a-Hf$_2$Si$_2$O$_5$N$_2$, reaction Hf-N + NH3 → Hf-NH2 + H-N of one molecule with one Hf-N bond, scissile bond 2.06 Å, one site picked for a low-lying TS, Hf reaction center bound to 3 O and 2 N, departing N bound to 4 Hf at 94°, 103° and 136° from the scissile bond
functional: PBE0-D3(BJ) on r2SCAN+rVV10 geometries
remark: a learned potential made the glass
calculated band gap at Γ of the host cell before the molecule is added: 4.85 eV
calculated E$_g$ (supercell, Γ, pre-reaction complex): 4.95 eV

amorphous MgSiO3, reaction Mg-O + H2O → Mg-OH + H-O of one molecule with one Mg-O bond, at one 1.97 Å bond picked for a low transition state and for a low product, with the attacked Mg bonded to 4 O, and the leaving O to 1 Si and 2 Mg at angles of 91° and 141° to the bond
functional: PBE0-D3(BJ) on r2SCAN+rVV10 geometries
remark: a learned potential made the glass
calculated band gap at Γ of the host cell before the molecule is added: 6.43 eV
calculated E$_g$ (supercell, Γ, pre-reaction complex): 6.63 eV

amorphous La2Si2O7, reaction La-O + H2O → La-OH + H-O of one molecule with one La-O bond, at one 2.16 Å bond picked for a low transition state, with the attacked La bonded to 6 O, and the leaving O to 3 La at angles of 127° and 138° to the bond
functional: PBE0-D3(BJ) on r2SCAN+rVV10 geometries
remark: a learned potential made the glass; the attacked bond doesn't fully break; a higher saddle may lie on the way
calculated E$_{LUMO}$ − E$_{HOMO}$ at Γ for the TS cell: 6.91 eV

amorphous SiOCN with 11% H (modelled as Si40O40N18C10H14), reaction Si-N + H2O → Si-OH + H-N of one molecule with one Si-N bond, at one 1.68 Å bond picked for a low transition state, with the attacked Si bonded to 3 O and 1 N, and the leaving N to 1 H and 2 Si at angles of 118° and 125° to the bond
functional: PBE0-D3(BJ) on r2SCAN+rVV10 geometries
remark: the glass is a bond-switching model; the attacked bond doesn't fully break
calculated E$_{LUMO}$ − E$_{HOMO}$ at Γ for the TS cell: 6.47 eV
calculated zone-center band gap of the reacted supercell: 6.50 eV

borophosphosilicate glass with three B and two P to 14 Si (modelled as Si28B6P4O75), reaction B-O + HCl → B-Cl + H-O of one molecule with one B-O bond, at one 1.37 Å bond picked for a low transition state, with the attacked B bonded to 3 O, and the leaving O to 1 B and 1 Si at an angle of 127° to the bond
functional: PBE0-D3(BJ) on r2SCAN+rVV10 geometries
remark: the glass is a bond-switching model; the attacked bond doesn't fully break
calculated E$_{LUMO}$ − E$_{HOMO}$ at Γ for the TS cell: 7.28 eV
calculated zone-center band gap of the reacted supercell: 7.30 eV

a-HfO$_2$, reaction Hf-O + HCl → Hf-Cl + H-O of one molecule with one Hf-O bond, one typical reaction site, bond length 2.12 Å, first shell of the attacked Hf: 7 O, of the leaving O: 4 Hf at 97°, 103° and 104° to the bond
functional: PBE0-D3(BJ) on r2SCAN+rVV10 geometries
remark: a learned potential made the glass
calculated band gap at Γ of the host cell before the molecule is added: 6.33 eV

hydrogenated amorphous silicon carbonitride (a-SiCN:H, 39 at.% H, Si$_{36}$N$_{22}$C$_{28}$H$_{54}$ cell), reaction Si-C + CH3OH → Si-OCH3 + H-C of one molecule with one Si-C bond, site selected as typical, Si–C distance 1.9 Å, first shell of 1 N and 3 C for the attacked Si, 1 H and 3 Si for the leaving C, Si–C–neighbor angles 104°, 110°, 121°
functional: PBE0-D3(BJ) on r2SCAN+rVV10 geometries
remark: the glass is a bond-switching model
calculated band gap at Γ of the host cell before the molecule is added: 5.46 eV
calculated E$_g$ (supercell, Γ, pre-reaction complex): 5.51 eV
calculated E$_{LUMO}$ − E$_{HOMO}$ at Γ for the TS cell: 5.27 eV
calculated zone-center band gap of the reacted supercell: 5.06 eV

carbon-bridged OSG (SiCOH) with bridging CH$_2$:O = 1:3 (model Si$_{32}$C$_{16}$O$_{48}$H$_{32}$), reaction Si-O + H2 → Si-H + H-O of one molecule with one Si-O bond, for one 1.62 Å Si–O bond selected for low product energy, attacked Si coordinated by 4 O, leaving O by 2 Si, Si–O–Si angle 162°
functional: PBE0-D3(BJ) on r2SCAN+rVV10 geometries
remark: the glass is a bond-switching model
calculated band gap at Γ of the host cell before the molecule is added: 7.01 eV
calculated E$_g$ (supercell, Γ, pre-reaction complex): 7.06 eV
calculated E$_{LUMO}$ − E$_{HOMO}$ at Γ for the TS cell: 7.06 eV
calculated zone-center band gap of the reacted supercell: 7.06 eV